DFT results

Task: estimate the r2SCAN+rVV10 result for Rb2SeCl6 (Fm-3m).
Answer: mean Bader basin volume (Rb) 26.8 Å³, mean Bader basin volume (Se) 13.3 Å³ and mean Bader basin volume (Cl) 29.5 Å³

Task: estimate the r2SCAN+rVV10 result for SnAsN (P21/c).
Answer: mean Bader basin volume (Sn) 23.6 Å³, mean Bader basin volume (As) 30.7 Å³ and mean Bader basin volume (N) 19.4 Å³

Q: What does r2SCAN+U give for SrV3O7 (Pnma)?
A: The mean Bader basin volume (Sr) is 17.1 Å³, the mean Bader basin volume (V) is 8.1 Å³ and the mean Bader basin volume (O) is 15.7 Å³.

Q: What does r²SCAN give for GaNbS2 (P-6m2)?
A: The mean Bader basin volume (Ga) is 23.3 Å³, the mean Bader basin volume (Nb) is 12.8 Å³ and the mean Bader basin volume (S) is 21.3 Å³.

Q: What does r2SCAN+U give for SrNi3Pd4O12 (Im-3)?
A: The mean Bader basin volume (Sr) is 14.4 Å³, the mean Bader basin volume (Ni) is 9.4 Å³, the mean Bader basin volume (Pd) is 10.8 Å³ and the mean Bader basin volume (O) is 10.6 Å³.

Task: estimate the r2SCAN+rVV10 result for C12H14Cl2N2OSZn (P-1).
Answer: mean Bader basin volume (N) 12.8 Å³, mean Bader basin volume (H) 6.2 Å³, mean Bader basin volume (Zn) 10.9 Å³, mean Bader basin volume (C) 10.3 Å³, mean Bader basin volume (O) 15.3 Å³ and mean Bader basin volume (S) 16.0 Å³

Task: estimate the r²SCAN result for Pd3PtSi4 (Pm).
Answer: mean Bader basin volume (Pd) 16.7 Å³, mean Bader basin volume (Pt) 20.0 Å³ and mean Bader basin volume (Si) 12.1 Å³

Q: What does r²SCAN give for Mg2Pd3Zn3 (Pmmm)?
A: The mean Bader basin volume (Mg) is 5.3 Å³, the mean Bader basin volume (Pd) is 21.1 Å³ and the mean Bader basin volume (Zn) is 15.0 Å³.

Task: estimate the r²SCAN result for Ag3Bi4S8 (C2/m).
Answer: mean Bader basin volume (Ag) 18.9 Å³, mean Bader basin volume (Bi) 21.2 Å³ and mean Bader basin volume (S) 26.0 Å³

Task: estimate the r²SCAN result for V3Ru2Rh (P4/mmm).
Answer: mean Bader basin volume (V) 9.4 Å³, mean Bader basin volume (Ru) 17.7 Å³ and mean Bader basin volume (Rh) 17.9 Å³

Task: estimate the r2SCAN+U result for Ac4CuO7 (C2/m).
Answer: mean Bader basin volume (Cu) 13.1 Å³, mean Bader basin volume (Ac) 21.4 Å³ and mean Bader basin volume (O) 14.7 Å³

Task: estimate the r²SCAN result for Sc2Co5SnB2 (P4/mbm).
Answer: mean Bader basin volume (Sc) 9.7 Å³, mean Bader basin volume (Co) 12.7 Å³, mean Bader basin volume (Sn) 17.5 Å³ and mean Bader basin volume (B) 8.6 Å³

Task: estimate the r²SCAN result for La2Zn4GaSi3 (P-4m2).
Answer: mean Bader basin volume (La) 22.1 Å³, mean Bader basin volume (Zn) 15.5 Å³, mean Bader basin volume (Ga) 18.4 Å³ and mean Bader basin volume (Si) 21.3 Å³

Task: estimate the r2SCAN+rVV10 result for NaLiPaBr6 (P-31c).
Answer: mean Bader basin volume (Na) 9.8 Å³, mean Bader basin volume (Li) 3.9 Å³, mean Bader basin volume (Pa) 20.7 Å³ and mean Bader basin volume (Br) 39.7 Å³

Q: What does r²SCAN give for Fe2Pd6Al (Fmmm)?
A: The mean Bader basin volume (Fe) is 10.2 Å³, the mean Bader basin volume (Pd) is 17.2 Å³ and the mean Bader basin volume (Al) is 5.7 Å³.

Q: What does r2SCAN+rVV10 give for Ba3Cu2Sb4 (C2/m)?
A: The mean Bader basin volume (Ba) is 28.9 Å³, the mean Bader basin volume (Cu) is 20.6 Å³ and the mean Bader basin volume (Sb) is 38.7 Å³.

Task: estimate the r²SCAN result for Ag4BiF8 (R-3m).
Answer: mean Bader basin volume (Ag) 18.4 Å³, mean Bader basin volume (Bi) 18.1 Å³ and mean Bader basin volume (F) 15.5 Å³

Q: What does r²SCAN give for Ti4C3N (R-3m)?
A: The mean Bader basin volume (Ti) is 7.7 Å³, the mean Bader basin volume (C) is 12.4 Å³ and the mean Bader basin volume (N) is 11.8 Å³.

Q: What does r²SCAN give for MgB2S4O16 (C2/c)?
A: The mean Bader basin volume (Mg) is 4.7 Å³, the mean Bader basin volume (B) is 1.1 Å³, the mean Bader basin volume (S) is 3.5 Å³ and the mean Bader basin volume (O) is 15.6 Å³.

Q: What does r²SCAN give for Zr3Ni4Si2 (P-62m)?
A: The mean Bader basin volume (Zr) is 13.4 Å³, the mean Bader basin volume (Ni) is 14.0 Å³ and the mean Bader basin volume (Si) is 18.2 Å³.

Q: What does r²SCAN give for Y2Sc3Ge4 (Pnma)?
A: The mean Bader basin volume (Y) is 16.6 Å³, the mean Bader basin volume (Sc) is 11.9 Å³ and the mean Bader basin volume (Ge) is 30.4 Å³.

Task: estimate the r²SCAN result for NbV2Ru (P4/mmm).
Answer: mean Bader basin volume (Nb) 15.8 Å³, mean Bader basin volume (V) 10.9 Å³ and mean Bader basin volume (Ru) 19.8 Å³

Q: What does r²SCAN give for Ba3Rh4Cu2 (C2/m)?
A: The mean Bader basin volume (Ba) is 27.0 Å³, the mean Bader basin volume (Rh) is 22.9 Å³ and the mean Bader basin volume (Cu) is 18.3 Å³.

Task: estimate the r2SCAN+rVV10 result for RbZnPuTe3 (Cmcm).
Answer: mean Bader basin volume (Rb) 29.3 Å³, mean Bader basin volume (Zn) 16.7 Å³, mean Bader basin volume (Pu) 22.8 Å³ and mean Bader basin volume (Te) 46.7 Å³

Task: estimate the r2SCAN+U+rVV10 result for Rb3MoBr6 (P21/c).
Answer: mean Bader basin volume (Rb) 29.0 Å³, mean Bader basin volume (Mo) 15.4 Å³ and mean Bader basin volume (Br) 41.6 Å³

Task: estimate the r2SCAN+rVV10 result for Ca6SbAs2I3 (C2/m).
Answer: mean Bader basin volume (Ca) 15.2 Å³, mean Bader basin volume (Sb) 51.3 Å³, mean Bader basin volume (As) 43.7 Å³ and mean Bader basin volume (I) 50.1 Å³

Task: estimate the r2SCAN+rVV10 result for CdSnCl4 (P2/m).
Answer: mean Bader basin volume (Cd) 16.2 Å³, mean Bader basin volume (Sn) 22.6 Å³ and mean Bader basin volume (Cl) 30.7 Å³

Task: estimate the r²SCAN result for K6PbO5 (I4mm).
Answer: mean Bader basin volume (K) 19.1 Å³, mean Bader basin volume (Pb) 17.8 Å³ and mean Bader basin volume (O) 18.2 Å³

Task: estimate the r²SCAN result for Mg3Ag4Ga2 (C2/m).
Answer: mean Bader basin volume (Mg) 6.3 Å³, mean Bader basin volume (Ag) 25.8 Å³ and mean Bader basin volume (Ga) 19.3 Å³

Task: estimate the r2SCAN+rVV10 result for ordered CdSe0.75S0.25 (Pmn21).
Answer: mean Bader basin volume (Cd) 21.7 Å³, mean Bader basin volume (Se) 34.5 Å³ and mean Bader basin volume (S) 30.1 Å³

Q: What does r²SCAN give for NbCu3 (Pmmn)?
A: The mean Bader basin volume (Nb) is 13.7 Å³ and the mean Bader basin volume (Cu) is 12.9 Å³.

Task: estimate the r²SCAN result for hexagonal Ti5Si3.
Answer: mean Bader basin volume (Ti) 11.4 Å³ and mean Bader basin volume (Si) 21.8 Å³